DFT results

| Crystal | Space group | System | Method | Result | measured |
|---|---|---|---|---|---|
| ZnCoGe<sub>2</sub>O<sub>6</sub> | C2/c | - | r²SCAN+U | calculated minimum direct energy gap 2.21 eV | - |
| Cs<sub>2</sub>TcI<sub>6</sub> | Fm-3m | double counting: following, kelvin: 600 | PBEsol+DMFT at 600 K, paramagnetic | maximum single-axis long-lived local moment of the paramagnetic phase from DMFT 2.9 Bohr magnetons; largest equal-time local moment ⟨m_z²⟩^(1/2) from dynamical mean-field theory (DMFT) 3.13 Bohr magnetons | - |
| K<sub>2</sub>TiS<sub>3</sub> | Cmc2<sub>1</sub> | - | PBE | volume per atom 27 A^3/atom | - |
| wurtzite BeO | P6<sub>3</sub>mc | - | HSE06 | calculated band-gap energy 9.6 eV | band gap = 10.5 eV (300 K, average over anisotropy) |